Simulation summary

- a 4-atom Pt cluster on bare monoclinic HfO2(-111), lowest heaped or upright form: r2SCAN+rVV10 r_min(Pt-Pt) within the cluster 2.48 angstrom, minimum distance to surface O atoms 2.07 angstrom, Bader net charge on the supported cluster (positive = electron-deficient) -0.27 e, total Hirshfeld spin moment of the cluster 0.0 μ_B, binding energy of the cluster to the surface, relative to the free cluster in the same frozen geometry (positive if bound) 6.93 eV
- Pt5 cluster adsorbed on clean GaN(10-10), most stable horizontal arrangement: r2SCAN+rVV10 r_min(Pt-Pt) within the cluster 2.52 angstrom, minimum distance to surface N atoms 1.97 angstrom, Bader net charge on the supported cluster (positive = electron-deficient) -0.64 e, total Hirshfeld spin moment of the cluster 0.2 μ_B, binding energy of the cluster to the surface, relative to the free cluster in the same frozen geometry (positive if bound) 12.17 eV
- a 5-atom Pt cluster on a free monolayer of MoS2, with one top S in 16 missing, lowest heaped or upright form: r2SCAN+rVV10 r_min(Pt-Pt) within the cluster 2.53 angstrom, minimum distance to surface S atoms 2.21 angstrom, Bader net charge on the supported cluster (positive = electron-deficient) -0.29 e, total Hirshfeld spin moment of the cluster 1.9 μ_B, binding energy of the cluster to the surface, relative to the free cluster in the same frozen geometry (positive if bound) 8.71 eV
- 3-atom platinum cluster on the bare (001) face of β-Mo₂N, energetically preferred 3D or upright adsorption geometry: PBEsol r_min(Pt-Pt) within the cluster 2.45 angstrom, minimum distance to surface N atoms 2.02 angstrom, Bader net charge on the supported cluster (positive = electron-deficient) -1.13 e, total Hirshfeld spin moment of the cluster 0.0 μ_B, binding energy of the cluster to the surface, relative to the free cluster in the same frozen geometry (positive if bound) 8.87 eV
- 4-atom platinum cluster on the (111) surface of silver, most stable horizontal arrangement: r2SCAN+rVV10 r_min(Pt-Pt) within the cluster 2.51 angstrom, minimum distance to surface Ag atoms 2.64 angstrom, Bader net charge on the supported cluster (positive = electron-deficient) -1.05 e, total Hirshfeld spin moment of the cluster 1.0 μ_B, binding energy of the cluster to the surface, relative to the free cluster in the same frozen geometry (positive if bound) 9.08 eV
- Pt5 cluster adsorbed on clean AlN(10-10), most stable horizontal arrangement: r2SCAN+rVV10 r_min(Pt-Pt) within the cluster 2.53 angstrom, minimum distance to surface N atoms 1.99 angstrom, Bader net charge on the supported cluster (positive = electron-deficient) -1.90 e, total Hirshfeld spin moment of the cluster 0.0 μ_B, binding energy of the cluster to the surface, relative to the free cluster in the same frozen geometry (positive if bound) 12.42 eV